DFT-LDA run on Ti2IrSi3 (P4/mmm) finished: density of states within about 0.2 eV of the Fermi level = 0.531 states/eV per atom